Computed values

Task: estimate the PBEsol result for monoclinic Ni10AuAg in C2/m.
Answer: E_mix (ref. AuNi5 and AgNi5, both Cmmm) -2.350 meV per atom, Poisson's ratio (Voigt–Reuss–Hill average) 0.324, longitudinal acoustic velocity (polycrystalline average) 5.454 km/s, transverse wave speed c_T in a polycrystalline solid 2.783 km/s and Θ_D (elastic) 411.7 K